First-principles data

- methylated amorphous SiO2 (a model of SiOCH), with 2.8 Si-CH3 and 1.4 OH per nm², reaction tBuCOOH → O2CtBu* + H* (by O-H scission, opening one of the surface's Si-O bonds; tBuCOOH = pivalic acid), 1.45 nm² cell, gas at 10 Pa: transition-state theory on optB88-vdW//r²SCAN+rVV10 (remark: r2SCAN+rVV10 missed its lab check on sticking probabilities; one patch of a glass that a learned potential made; the slab may have a lower form; with estimated vibrations) log10 of the rate constant of the reaction from the adsorbed state in s⁻¹ (250 °C) 1.7
- the gas-phase ligand exchange HfI4 + AlH(CH3)2 → HfHI3 + Al(CH3)2I: collision-limit rate theory on PBE0-D3(BJ)//ωB97X-D3(BJ) (remark: not checked against measurements; no saddle was found, and the real rate may be far lower) log10 of an upper bound on the rate constant in cm³ molecule⁻¹ s⁻¹ (100 °C, high-pressure limit) -12.7, log10 of an upper bound on the rate constant in cm³ molecule⁻¹ s⁻¹ (200 °C, high-pressure limit) -11.7, log10 of an upper bound on the rate constant in cm³ molecule⁻¹ s⁻¹ (300 °C, high-pressure limit) -11.0, log10 of an upper bound on the rate constant in cm³ molecule⁻¹ s⁻¹ (400 °C, high-pressure limit) -10.6
- a-InGaZnO4, O atom (bonded to 2 In and 1 Ga; 3.27 Å from the defect) at an O vacancy holding one H (charge +1; as H on metal; the missing O was bonded to 2 In and 1 Zn; nearest metals In at 2.0 Å, In at 2.2 Å, Zn at 2.6 Å, Ga at 3.4 Å and Ga at 3.6 Å): HSE06 on r²SCAN geometries (remark: such values missed their lab check; a learned potential made the glass; includes a lasting rearrangement of the glass) quadrupole coupling C_Q of ¹⁷O 4.24 MHz
- SiI3OC(CH3)(CHC(CH3)(O))* → SiI2OC(CH3)(CHC(CH3)(O))* + I* on Si-terminated CoSi2(111): RPBE//rev-vdW-DF2 (remark: not checked against measurements; a lower, chelated state may have been missed) reaction energy (each species adsorbed separately) -1.31 eV
- C in Fd-3m, no. 227, (110)[001] shear loading, all other σ_ij = 0: r²SCAN (remark: this method missed its lab check) ideal shear strength (first peak of the true stress) 89.3 GPa, ratio of the ideal strength to the shear modulus 0.151
- amorphous indium gallium oxide with an atomic In:Ga ratio of 1:1, In atom (bonded to 5 O; 3.75 Å from the defect) at an O vacancy holding one H (charge +1; as H on metal; the missing O was bonded to 2 In and 1 Ga; nearest metals Ga at 1.7 Å, In at 2.1 Å, In at 2.8 Å, Ga at 3.1 Å and Ga at 3.2 Å): r²SCAN (remark: such values missed their lab check, which had only other elements; a learned potential made the glass) quadrupole coupling C_Q of ¹¹⁵In -164 MHz, field-gradient asymmetry η 0.67
- TiI4 on the Si(100)-(2×1):Cl surface, one Cl on every dimer atom, coverage 0.85 per nm², reacted: split into TiClI3 (with Cl from the surface, unbound) and I (on Si), 1 I-Ti bond opened: r²SCAN+rVV10 (remark: not checked against measurements; other products may be lower) reactive adsorption energy from the gas (negative if exothermic) -0.55 eV
- HfO2 in Pca21, interstitial Pd, in the lowest form on its migration path: HSE (remark: a rival form or path lies close; not checked against measurements) lowest principal value of the elastic dipole (positive if it expands the crystal) (charge +2, Fermi level at the valence band top) 18.7 eV, middle principal value of the elastic dipole (positive if it expands the crystal) (charge +2, Fermi level at the valence band top) 20.8 eV, highest principal value of the elastic dipole (positive if it expands the crystal) (charge +2, Fermi level at the valence band top) 37.1 eV
- H atom transfer from adsorbed CH2NH to the Al-terminated Al3Ti(110) surface, leaving CHNH*: rev-vdW-DF2 C-H distance in the transition state (breaking bond) 1.59 Å, magnitude of the transition state's imaginary frequency (rigid slab) 751 cm-1, net Bader charge on the adsorbate in the transition state -1.95 e, zero-point correction to the forward barrier -0.16 eV
- Mo(PhEt)2 adsorbed on Mo(110) precovered with 9.1 NH per nm², 1.75 nm² cell, PhEt: ethylbenzene: r²SCAN+rVV10//rev-vdW-DF2 (remark: the same calculation in rev-vdW-DF2 missed its lab check on clean surfaces; the program warned about an electronic state) adsorption energy (negative if bound) -1.06 eV
- Si2N2O (amorphous), reaction Si-O + NH3 → Si-NH2 + H-O of one molecule with one Si-O bond, for one representative 1.64 Å Si–O bond, attacked Si coordinated by 1 O and 3 N, leaving O by 2 Si, Si–O–Si angle 114°: rev-vdW-DF2 on r²SCAN+rVV10 geometries (remark: not checked against measurements; a learned potential made the glass; other bonds change too) energy of the molecule beside the bond before it reacts (relative to the free gas and the empty glass) 0.45 eV
- wurtzite GaN alloyed with Zn and Zr at 8.33% and 8.33% of the cation sites, respectively, zero stress, one Ga40Zn4Zr4N48 special quasirandom structure (SQS): LDA (remark: not checked against measurements) longitudinal sound speed along c at open circuit 7.53 km/s
- reaction Rh(Cp)* → Rh(cyclo[CCHCHCHCH])* + H* on Rh(111): harmonic transition-state theory on r²SCAN+rVV10//rev-vdW-DF2 (remark: the same calculation in rev-vdW-DF2 missed its lab check on barriers; the slab's lower magnetic state isn't used) log10 of the forward rate constant in s⁻¹ (200 °C) 2.3, log10 of the forward rate constant in s⁻¹ (300 °C) 4.1, log10 of the forward rate constant in s⁻¹ (400 °C) 5.4, log10 of the backward rate constant in s⁻¹ (300 °C, per site at unit coverages) 2.1
- non-crystalline Al2O3 carrying 7.2 OH per nm² of surface, C atom (bonded to 2 O and C) of intact adsorbed EtCOOH, coverage 0.90 × 10¹⁴ cm⁻²: r²SCAN+rVV10 (remark: one small patch, and a learned potential made the glass; the surface is metastable, as it has a lower form) shortest bond length C-O 1.24 Å, longest bond length C-O 1.29 Å, bond length C-C 1.50 Å, height above the adsorbate-free surface's top heavy atom 1.0 Å
- 4H-SiC, substitutional beryllium on the silicon site, 4H polytype, Si(h) site, q = -2, no phonon-carrier scattering, defect concentration 1×10²⁰ cm⁻³: PBEsol (partly with r²SCAN force constants) + T-matrix and Boltzmann transport (remark: the same calculation in r2SCAN missed its lab check on dopants that give free carriers; the defect's scattering is probably a little low; the change in the bonds probably reaches beyond the atoms calculated) lattice thermal conductivity at 300 K (perpendicular to c) 350 W/(m K), lattice thermal conductivity at 300 K (along c) 297 W/(m K)
- β-Ga2O3 (C2/m) with Ta on 8.33% of the Ga sites (3.2×10²¹ cm⁻³), periodic array of neutral dopants, site beside 6 O, at the undoped r2SCAN lattice, no spin-orbit coupling: TASK on r²SCAN geometries (remark: not checked against measurements; dopant states pin the Fermi level, so the carrier count is an estimate) magnetic moment per dopant 1.61 μB, magnetic moment on Ta 1.18 μB, magnetic moment on Ta's neighbors -0.09 μB
- gaseous GeMe(OMe), name: methoxo(methyl)germanium: CCSD(T)//ωB97X-D3(BJ) (remark: not checked against measurements) vertical ionization energy 8.68 eV, adiabatic ionization energy 8.31 eV, vertical electron affinity 0.18 eV, adiabatic electron affinity 0.37 eV, anion vertical detachment energy 0.52 eV
- O-precovered Ru(0001) (0.25 ML, hcp sites, 2×2), C atom (in C6H18N3Ti; bonded to 3 H and N; one of 6 alike) of the adsorbed product of the step Ti(NMe2)4 → Ti(NMe2)3* + NMe2*, coverage 0.99 × 10¹⁴ cm⁻²: r²SCAN ΔSCF on r²SCAN+rVV10 geometries (remark: its lab check passed, but had no case like this; the product may have lower forms; the hole is probably overscreened in this small cell; a charge-transfer final state, so the main line may lie higher) core-level C 1s binding energy (from the Fermi level, calibrated to one measured line) 286.02 eV
- the aqueous conversion of [VO2(C2H4NO2)(H2O)] (distorted trigonal bipyramidal, singlet, ligand bound by 1 amine N and 1 carboxyl O) to [VO2(C2H5NO2)(OH)] (tetrahedral, singlet, ligand bound by 1 carboxyl O, protonated at amine N), balanced by liquid water; ligand, in any protonation state: glycinate: PBE0-D3(BJ)/SMD//B3LYP-D4 with no outer waters (remark: not checked against measurements) standard Gibbs energy change at 25 °C -5.9 kJ/mol
- amorphous Si3N4 with 4.3 NH2 and 4.3 NH per nm², reaction [C5H7O2]* + Hf(MeCp)2Me2 → Me* + [C5H7O2]Hf(MeCp)2Me (Hf(MeCp)2Me2 = dimethylbis(methylcyclopentadienyl)hafnium) at a full inhibitor layer of acetylacetone (enol) (bound by Hacac + NH2* → C5H7O2* + NH3; 3.4 per nm²), less one molecule per cell,, 1.16 nm² cell, gas at 10 Pa: transition-state theory on optB88-vdW//r²SCAN+rVV10 (remark: not checked against measurements; from a constrained structure, not a true saddle; its edge-sharing tetrahedra may be unusually reactive; one patch of a glass that a learned potential made; the final products' energy is unknown; the slab has a lower form; with estimated vibrations) log10 of the net rate per site in s⁻¹, ignoring competing reactions (150 °C) -39.0, log10 of the net rate per site in s⁻¹, ignoring competing reactions (250 °C) -32.2, log10 of the net rate per site in s⁻¹, ignoring competing reactions (350 °C) -27.5
- step in which adsorbed Al(CH3)2 and adsorbed RuCl2(CO)3 react to give adsorbed Al(CH3)2Cl and adsorbed RuCl(CO)3 on Al-terminated RuAl(100): rev-vdW-DF2 (remark: this method puts whole depositions too far uphill) reaction energy (each species adsorbed separately) -1.31 eV
- amorphous WO3 with 4.1 OH per nm² (a model of tungsten's native oxide), MoCl5 adsorbed, 1.46 nm² cell: transition-state theory on HSE06-D3(BJ)//r²SCAN+rVV10 (remark: not checked against measurements; one patch of a glass that a learned potential made) Arrhenius activation energy of molecular desorption (250 °C) 1.36 eV, log10 of the rate constant of molecular desorption in s⁻¹ (150 °C) 1.9, log10 of the rate constant of molecular desorption in s⁻¹ (250 °C) 5.1, log10 of the rate constant of molecular desorption in s⁻¹ (350 °C) 7.1, log10 of the rate constant of molecular desorption in s⁻¹ (450 °C) 8.6
- gas-phase dissociative ionization e⁻ + Ru(allyl)Br → RuBr + allyl⁺ + 2 e⁻: ωB97M-V//ωB97X-D3(BJ) (remark: not checked against measurements; unsure, as CCSD(T) disagrees) thermochemical threshold energy at 0 K 10.89 eV
- the reaction SiClF* → SiCl* + F* on Si-terminated MnP-type RhSi(011) (axes b < a < c): optB88-vdW//rev-vdW-DF2 (remark: the same calculation in rev-vdW-DF2 missed its lab check) activation barrier from the adsorbed reactant 0.45 eV